Calculated properties

bare (100) face of TiN, reaction MoCp2H2 → C10H11Mo* + H* (by C-H scission, with the H going to the surface's N; MoCp2H2 = bis(cyclopentadienyl)dihydridomolybdenum), cell footprint 1.16 nm² | r²SCAN+rVV10 (remark: crowded by its periodic images) | d$_{TS}$(H–N) of the bond formed in the reaction: 1.28 Å | d$_{TS}$(C–H) of the bond cleaved in the reaction: 1.57 Å | TS imaginary frequency (lower bound): 1419 1/cm
amorphous In-Zn-O with In:Zn = 1:2, In atom (bonded to 5 O at 2.03 to 2.35 Å), non-defective cell, melt-quench realization 2 | r²SCAN with semicore states (remark: such values missed their lab check, which had only other elements; a learned potential made the glass) | C_Q(¹¹⁵In): 269 MHz
AlMo$_{3}$ (No. 223), freestanding 0.75-nm-thick (111)-oriented thin film, 11 atomic layers, symmetric Al termination | DFT-r2SCAN (remark: not checked against measurements) | per-atom excess energy E$_{exc}$ vs. bulk (0 K, extra atoms vs. Al metal): 0.751 eV/atom | surface energy per nominal area at 0 K (excess atoms referenced to Al metal): 2.98 J/m²
NiAl(110) with 4.3 chlorine atoms per square nanometre on the terrace, etch step *NiCl + *Cl → NiCl2(g) (the Ni is an adatom, and takes Cl from the terrace), simulation cell with a 0.92 nm² cross-section parallel to the surface | rev-vdW-DF2//r²SCAN+rVV10 (remark: not checked against measurements; the open-shell product is less sure; the product is barely a minimum) | desorption energy of the volatile product: 2.69 eV